When Al substituting for Co in CoNi3Ge2Si2 (Amm2) (on 1 of 4 sublattice sites) is calculated with r2SCAN, the unit cell dimension a is 3.132 Å, the unit cell dimension b is 6.626 Å, the unit-cell parameter c is 9.481 Å, the mean distance between the dopant and its 6 nearest neighbours is 2.547 Å and the ΔV_atom/V_atom is 2.282 %.
We ran LDA on Al2Ga3N3As2 (C2) and found that its m_h* (harmonic average over directions) is 1.318 m_e.
We ran rev-vdW-DF2 on HfNbCN (P4mm) and found that its electronic density of states near the Fermi level (within about 0.4 eV) is 0.354 states/eV per atom.
We ran HSE06 on a neutral W antisite on the Pd site (site 4 of 5) in WMnPd14 (P4/mmm) (32-atom cell, chemical potentials of the pure elements) (remark: doubtful: it includes the strain energy of another functional's geometry) and found that its formation energy E_f is 0.58 eV.
When a neutral Cl vacancy in a sheet of CoCl3 (32-atom cell) is calculated with mBEEF, the theoretical widest DOS gap near the Fermi level E_F is 0.260 eV and the theoretical ε(lowest unoccupied) − ε(highest occupied) is 0.103 eV.
When the (100) surface of ZrPd3 (I4/mmm) (5.9 Å film) is calculated with HSE06 (remark: doubtful: it includes the strain energy of another functional's geometry), the surface formation energy is 1.94 J/m2.
We ran r²SCAN+SOC on Hf2ZrN (Pnna) (remark: doubtful: it includes the strain energy of another functional's geometry) and found that its formation energy per atom is -1.04 eV/atom.
We ran r²SCAN+SOC on a (010) slab of Ir5Rh4 (Immm) (slab thickness = 8.1 Å) and found that its electronic density of states near the Fermi level (within about 0.2 eV) is 1.301 states/eV per atom.
When a (110) slab of Y3Cu2Zn4 (C2/m) (slab thickness = 7.9 Å) is calculated with PBEsol, the surface formation energy is 1.32 J/m2.
We ran HISS on a (100) film of YNi2Zn4 (thickness t ≈ 10 Å (ordered-cell indices), Ag substitution at the outermost Zn sites) and found that its workfunction is 4.01 eV.
We ran MACE-MPA-0 (machine-learned potential) on HfCu2 (P6/mmm) and found that its formation energy per atom is -0.14 eV/atom.
When Ba2MgO3 (C2/c) is calculated with r2SCAN, the formation energy per atom is -2.80 eV/atom.
We ran r2SCAN on the (001) surface of Ni4ZnO5 (Immm) (7.3 Å film) (remark: not the ground state) and found that its electronic density of states near the Fermi level (within about 0.2 eV) is 0.287 states/eV per atom, its spin polarization P close to the Fermi level is -45.19 % and its maximum site-projected spin moment is 1.629 μ_B.
We ran PBEsol on a (100) slab of Cr2AlB2 MAB phase (slab thickness = 7.3 Å) and found that its surface formation energy is 3.66 J/m2.
We ran r²SCAN-L on Sn substituting for Al in Co3Al3Si4 (Im-3m) (1 in 12) and found that its electronic density of states near the Fermi level (within about 0.4 eV) is 0.297 states/eV per atom.
We ran PBEsol on a neutral Te monovacancy (site 2 of 6) in Cd3HgZn2Te6 (P1) (36-atom cell, chemical potentials of the pure elements) and found that its formation energy E_f is 1.93 eV.
We ran TM on Ca3Hf2TiIr3Ga3 (Imm2) (remark: doubtful: it includes the strain energy of another functional's geometry) and found that its alloy formation enthalpy from the F-43m parent compounds CaTiIrGa and CaHfIrGa is -2.150 meV/atom.
When Au7Sb3 (C2/m) is calculated with PBEsol, the electronic density of states near the Fermi level (within about 0.4 eV) is 0.374 states/eV per atom.
We ran PBEsol on Be7FeCu8 (Cmmm) (middle pair) (remark: doubtful) and found that its defect pairing energy (negative when pairing is favourable) is -0.025 eV.
When the (11-20) surface of PdNi6 (R-3m) (6.3 Å film) is calculated with MEAM (force field), the surface formation energy is 1.89 J/m2.
We ran PBEsol on AlGa4N3As2 (P1) and found that its atomic volume is 14.9 Å³/atom.
We ran HSE06 on the (001) surface of HfTi2VO8 (Immm) (9.9 Å film) and found that its EA is 5.28 eV.
We ran HSE06 on Ni2B (Pnma) and found that its electronic density of states near the Fermi level (within about 0.4 eV) is 0.376 states/eV per atom.
When a (10-10) slab of Hf6Sn2Ge (P-62m) (slab thickness = 19.6 Å) is calculated with r2SCAN, the mean NN distance is 2.820 Å, the film thickness (nucleus to nucleus) is 17.86 Å and the shortest interatomic distance is 2.677 Å.
When a neutral Cs monovacancy (18-fold site) in Cs3Li3As2 (R-3m) (32-atom simulation cell) is calculated with vdW-DF-cx (remark: doubtful), the total spin moment per cell is 0.082 μ_B and the maximum site-projected spin moment is 0.009 μ_B.
When Nb substituting for Hf in SrHfO3 (R-3c) (on 1 of 6 sublattice sites) is calculated with PBEsol, the substitution energy is 2.98 eV.
When ScFe2GeC (Cmcm) is calculated with r2SCAN, the atomic volume is 12.7 Å³/atom.
When a (001) slab of RhPt2Pd8 (C2/m) (slab thickness = 17.7 Å) is calculated with HSE06, the theoretical band gap E_g is 0.00 eV.
We ran HSE06 on a (001) slab of RhNi5Cu6 (P2/m) (slab thickness = 18.4 Å) (remark: doubtful: the cells may be in different spin or electronic states, so their differences needn't come from the stated change) and found that its spin polarization P close to the Fermi level is 27.73 % and its maximum site-projected spin moment is 1.008 μ_B.
When Mg5Pt2 (C2/c) is calculated with HISS, the electronic density of states near the Fermi level (within about 0.4 eV) is 0.305 states/eV per atom.
When a (110) film of ZrPd2In (about 9 Å thick, with Sn for the outermost In) is calculated with PBEsol, the workfunction is 4.15 eV.
When a (010) slab of Sc5HfZn6 (Cmmm) (slab thickness = 20.9 Å) is calculated with mBEEF, the electronic density of states near the Fermi level (within about 0.2 eV) is 0.979 states/eV per atom.